DFT results

Y3InP2N2 (P4/mmm, tetragonal)
functional: DFT-PBEsol
remark: doubtful: the cell and its end members may not have kept one structure
E_mix (ref. Y3InN4 and Y3InP4, both Pm-3m): 320.5 meV atom⁻¹